{"compound": "DyNiGe3", "space_group": "Cmmm", "method": "r²SCAN", "average Dy Bader charge [e]": 1.58, "average Ni Bader charge [e]": -0.54, "average Ge Bader charge [e]": -0.35}
{"compound": "tetragonal Zr2Sn", "space_group": "P4/nmm", "method": "r²SCAN", "⟨V_Bader⟩(Zr) [Å^3]": 18.7, "⟨V_Bader⟩(Sn) [Å^3]": 31.8}
{"compound": "monoclinic CoTcO5", "space_group": "C2/c", "method": "r2SCAN+U", "electron effective mass m* [m_e]": 1.50}
{"compound": "monoclinic CuCo2Br6", "space_group": "C2/c", "method": "r2SCAN+U+rVV10", "net magnetization [Bohr magnetons per atom]": 0.00}